Task: estimate the r2SCAN+rVV10//rev-vdW-DF2 result for the reaction CH3C(CH2)C(CH3)CH2O* → dmbd* + O* on Ru(10-15) (dmbd: 2,3-dimethylbutadiene) (remark: not checked against measurements).
Answer: reaction energy (each species adsorbed separately) -1.40 eV

Task: estimate the RPBE//rev-vdW-DF2 result for the reaction ZnI* + H* → Zn* + HI* on Mo(110) (remark: this method puts whole depositions too far uphill; a bond is so stretched that an adsorbate may be little more than its pieces).
Answer: reaction energy (each species adsorbed separately) 2.10 eV

Task: estimate the RPBE//rev-vdW-DF2 result for SiCl$_4$(a) → SiCl$_3$(a) + Cl(a) on the W(110) facet (remark: not checked against measurements).
Answer: reaction energy (each species adsorbed separately) -2.48 eV

Task: estimate the rev-vdW-DF2//r2SCAN+rVV10 result for the reaction O-H* + WCl5 → O-WCl4* + HCl on amorphous SiO$_2$ with 4.1 OH per 100 Å² of surface (lateral cell area: 1.45 nm²) (remark: not checked against measurements; one patch of a glass that a learned potential made; the slab has a lower form).
Answer: reaction energy (from the separated reactants to the adsorbed products) -0.46 eV, reaction energy (from the separated reactants to the separated products) -0.42 eV, reaction energy (from the separated reactants to the separated products, with the surface annealed) -0.55 eV and desorption energy of the gaseous product 0.04 eV